First-principles data

## Ti3GaC (Pm-3m)
DFT-PBEsol results
volume: 14.0 Å³ per atom